Calculated properties

1. suspended 6-cation-layer-thick TiO2 membrane cut parallel to the (100) plane of anatase (I41/amd), unpassivated: LDA on r2SCAN+rVV10 geometries (remark: not checked against measurements; these methods wrongly put other TiO2 phases below rutile) energy relative to bulk rutile (P42/mnm) 294.3 meV per cation, relative energy of the corresponding bulk phase (bulk rutile, P42/mnm, taken as zero) -35.8 meV per cation